compound	space group	functional	formation energy from the elements [eV/atom]
monoclinic Sr2MnZrO6 (strontium manganese zirconium oxide)	C2/m	DFT-r2SCAN	-3.11